According to SOGGA, a 2D sheet of HfSnPtSe6 [No. 146] (2-layer slab) has an IP of 5.66 eV.
According to PBEsol, the (010) surface of Sc2S3 [No. 15] (t_film = 10.8 Å) has an IP of 5.81 eV.
According to HSE06, the (010) surface of FeSeS [No. 14] (t_film = 11.0 Å) (remark: doubtful: the k-points may have missed a band edge, or a crossing of bands) has an IP of 5.63 eV.
According to PBEsol, the (100) surface of PtSnSe [Pca21] (6.3 Å film) has an IP of 4.49 eV.
According to r2SCAN+SOC, the (100) surface of PtGaS [No. 4] (t_film = 11.0 Å) has an IP of 5.22 eV.
At the PBEsol level, the (100) surface of Ba2HgSb2 [No. 36] (t_film = 7.3 Å) shows an IP of 3.75 eV.
According to r2SCAN+D3(BJ)-ATM, the (11-20) surface of ordered In0.5Ga0.5P0.25Sb0.75 [No. 156] (t_film = 4.3 Å) has an IP of 5.42 eV.
According to optB88-vdW, the (001) surface of alpha-cristobalite SiO2 [No. 92] (t_film = 7.0 Å) has an IP of 8.31 eV. Measurements on SiO2 (amorphous) find an ionisation energy of 9.4 eV.
According to r2SCAN+rVV10, a sheet of SrInBF6 [P1] (1 layer) (remark: doubtful) has an IP of 6.95 eV.
According to HSEsol, the (010) surface of Na2CrF4 [No. 14] (t_film = 18.7 Å) has an IP of 4.46 eV.
According to rVV10, a 2D sheet of Hf2ZrS4Se2 [No. 8] (2-layer slab) has an IP of 6.06 eV.
According to PBEsol, the (001) surface of KInS [No. 63] (t_film = 15.0 Å) has an IP of 3.67 eV.
According to N12-SX, the (101) surface of CsPbCl2Br [P4/mbm] (9.4 Å film) has an IP of 6.33 eV.
According to HSE12s, a 2D sheet of InGa2TeSe2 [No. 8] (2-layer slab) (remark: doubtful) has an IP of 5.57 eV.
At the sX-LDA level, the (100) surface of Cd2ZnSeTe2 [Cmc21] (19.8 Å film) shows an IP of 6.00 eV.
According to PBEsol, the (101) surface of Rb2Hg2SnI4 [I4/mmm] (18.8 Å film) has an IP of 4.28 eV.